{"compound": "YScNi2Ga10", "space_group": "Pmmm", "system": "sheared by +4.5% between the [100] and [001] axes", "method": "DFT (LDA)", "average nearest-neighbour interatomic distance [Å]": 2.528, "minimum first-shell distance around Sc [Å]": 2.791, "d_max from Sc to its first coordination shell [Å]": 2.937}